ramsdellite-type TiO2, (100) slab, film thickness 18.8 Å by HSE03 -> electron affinity 4.96 eV; vs measured: TiO2 (phase not stated): electron affinity = 4.1 eV
mercury selenide (HgSe), neutral vacancy on the Hg sublattice (VHg) in a sheet, periodic cell with 32 atoms by PBEsol -> electron affinity 4.11 eV